Computed values

clean (-111)-oriented monoclinic ZrO2 surface, surface Zr atom (bonded to 6 O, and to O of the adsorbate; 1.3 Å below the adsorbate-free surface's top heavy atom) beside intact adsorbed MeOH, coverage 0.75 per nm²
functional: r2SCAN on r2SCAN+rVV10 geometries
ground-state QTAIM charge of Zr: 2.66 e
final-state Bader charge of Zr, including the core-hole charge: 2.70 e